First-principles data

compound & symmetry & case & method & remark & dipolar ⁹³Nb hyperfine coupling T (A∥ = A$_{iso}$ + 2T) [MHz] \\
\hline
monoclinic ZrO$_2$ & P2$_1$/c & defect pair of O-site F and Zr-site Nb (F$_\text{O}$–Nb$_\text{Zr}$), charge +1, spin 1/2, on the O site with 3 Zr at a mean 2.09 Å, about C1 symmetry, nucleus: Nb with 6 O at 1.99 to 2.22 Å and 1 F at 2.23 Å, part of the defect and with the most spin & HSE06 hybrid DFT & transition-metal guests' couplings missed their lab check; the orbital term is left out, and may be large & -110 \\
monoclinic HfO2 & P21/c & Nb on Hf's site next to a vacancy of O, charge -3, spin 1, on the O site with 3 Hf at a mean 2.08 Å, about C1 symmetry, nucleus: Nb with 4 O at 2.10 to 2.24 Å and 1 Hf at 2.78 Å, part of the defect and with the most spin & DD-PBE0 on HSE06 geometries & transition-metal guests' couplings missed their lab check; the ground state is unsure; the orbital term is left out, and may be large & 21.4 \\
β-Si$_3$N$_4$ & - & Si-site Nb (Nb$_\text{Si}$), charge -1, spin 1, about Cs symmetry, nucleus: Nb with 5 N at 1.96 to 2.60 Å, part of the defect and with the most spin & PBEsol on HSE06 geometries & transition-metal guests' couplings missed their lab check; the orbital term is left out, and may be large & 32.4 \\